First-principles data

Within ωB97M(2) with measured sublimation enthalpies, the conversion of CoH(PF3)4(g) + 2 O2(g) into elemental Co(s) + 4 POF3(g) + 1/2 H2(g) (remark: the same calculation in ωB97M-V missed its lab check) is found to have a heat of reaction at 298 K (ΔH) of -7.76 eV.
Within CCSD(T) with measured sublimation enthalpies and rev-vdW-DF2's formation energy of the solid, the reaction 4 TiF4(g) + 6 SiH2I2(g) → TiSi2(s) + 3 TiI4(g) + 4 SiF4(g) + 6 H2(g) is found to have a heat of reaction at 298 K (ΔH) of -8.31 eV.
Within ωB97M-V with measured sublimation enthalpies and rev-vdW-DF2's formation energy of the solid, the reaction MoF5(g) + 13/4 SiH2I2(g) → MoSi2(s) + 5/4 SiF4(g) + 13/2 HI(g) (remark: this method missed its lab check) is found to have a heat of reaction at 298 K (ΔH) of -4.94 eV.
the reaction 5 MoF5(g) + 34/3 SiH3CH3(g) → Mo5Si3(s) + 25/3 SiF3CH3(g) + 31/2 H2(g) + 3 CH4(g) was studied in ωB97M(2) with measured sublimation enthalpies and rev-vdW-DF2's formation energy of the solid (remark: the same calculation in ωB97M-V missed its lab check), where its heat of reaction at 298 K (ΔH) equals -41.74 eV.
deposition of solid Rh from gaseous RhF6 and HCOOH by RhF6 + 3 HCOOH → Rh + 3 CO2 + 6 HF, with all other species gaseous was studied in CCSD(T) with measured sublimation enthalpies, where its heat of reaction at 298 K (ΔH) equals -11.13 eV.